First-principles data

With r2SCAN+rVV10, we obtain for La$_{2}$SiO$_{5}$ (lanthanum monosilicate) in No. 14 a volume per atom of 14.4 A^3/atom.

Calculations on the (2-1-13) face of Zr$_{2}$Te$_{3}$ (zirconium telluride) in No. 148 with DFT-r2SCAN (remark: on the Zr2Te3 side of (2−1−13), N next to Zr, H to Te) yield an E$_{ads}$(dissociated NH$_{3}$, adjacent fragments, r2SCAN) of 0.27 eV.